Computed values

The (10-10) facet of sodium azide (NaN3) in R-3m, rhombohedral (7.4 Å film) was studied in HSE06, where its average nearest-neighbour interatomic distance equals 1.456 Å, its vertical distance between the film's topmost and bottommost nuclei equals 6.681 Å and its shortest interatomic distance equals 1.144 Å.
A sheet of SnPtSSe3 in Cm (2 layers) was studied in HSE06+D3 (remark: doubtful), where its valence band maximum below the vacuum level equals 6.3 eV.
Within r2SCAN, silicon at the phosphorus position (site 2 of 2) in Al7P2As3Sb2 in R3m, rhombohedral (1 in 8) is found to have a lattice parameter a of 4.065 Å, a c-axis length of 70.41 Å, a doped-site bond distance d_avg, averaged over the 4 nearest neighbours of 2.424 Å and a change in average atomic volume of 0.189 %.
a (110)-oriented BiFeBa2O6 surface in Fm-3m, cubic (11.7 Å film) was studied in PBEsol (remark: not the ground state), where its valence band maximum below the vacuum level equals 4.6 eV.
Within EV93, V substituting for Fe (next to 2 Fe and 6 Si) in Fe2Si in P-3m1 (1 in 24) is found to have a density of states within about 0.4 eV of the Fermi energy of 0.628 states/eV per atom, a spin polarization near EF of 26.34 %, a total magnetization of the cell of 25.49 μB and a highest spin moment of any atom of 2.619 μB.
A neutral Ga-on-Ti antisite (site 2 of 2) in Ti4GaSiC2 in P-6m2 (32-atom cell) was studied in LDA, where its density of states within about 0.4 eV of the Fermi energy equals 0.375 states/eV per atom.
Strontium at the barium position in Pt4BaSi4 in I4/m, tetragonal (1 in 4) was studied in HSE06, where its substitutional energy equals 0.0 eV.
manganese (Mn) in P63/mmc, hexagonal was studied in WC, where its density of states within about 0.2 eV of the Fermi energy equals 1.358 states/eV per atom.